With DFT (r2SCAN), we obtain for AmLi₃S₃ in No. 148 a resistivity times mean free path along worst axis of 199 ×10⁻¹⁶ Ω m² and a spin polarisation of current of 100 %.
Calculations on Au₂Mg₂Sc in No. 59 with DFT (r2SCAN) yield a states at Fermi level with spin-orbit coupling of 0.68 per eV per atom.